{"compound": "ordered W0.5Mo0.5N", "space_group": "P3m1", "method": "GGA-PBE", "cell parameter a [Å]": 2.936, "c [Å]": 6.352, "density [g/cc]": 10.78, "average nearest-neighbor distance ⟨dNN⟩ [Å]": 1.993, "minimum nearest-neighbour distance [Å]": 1.982}
{"compound": "silicon diselenide (SiSe2)", "space_group": "I-42d", "method": "SevenNet-l3i5+D3(BJ) (machine-learned potential)", "formation enthalpy [eV atom⁻¹]": -0.4, "expt.": "SiSe2 (phase not stated): formation enthalpy -177.6 kJ/mol, or -0.6136 eV/atom (single crystal, 298.15 K, fluorine combustion calorimetry)"}